Computed values

At the DFT (LDA) level, Ga2Se3 (gallium selenide) (#109) shows a theoretical E_gap of 1.68 eV. When Ga2Se3 (phase not stated) is measured, the band gap is 1.98 eV.
At the DFT-PBEsol level, Ga7P6As (#160) shows a theoretical E_gap of 1.23 eV.
According to DFT-r2SCAN, Ag3O (silver oxide) (#162) has a theoretical E_gap of 0.00 eV.
At the GLLB-SC level, AgBC4N4 (#215) (+2.25% uniaxial strain along [111], other dimensions held) shows a theoretical E_gap of 7.46 eV.
At the DFT-HSE06 level, Ba4PN (#10) shows a theoretical E_gap of 0.00 eV.
At the DFT-HSE06 level, Mg3BN3 (#123) (-2% biaxial strain in the (001) plane) shows a theoretical E_gap of 1.48 eV.
At the DFT-HSE06 level, Ta3Rh5 (Cmmm) (+1.6% biaxial strain in the (001) plane, other dimensions held) shows a theoretical E_gap of 0.00 eV.
According to DFT-HSE06, Ta3Ti2CN4 (P-6m2) has a theoretical E_gap of 0.00 eV.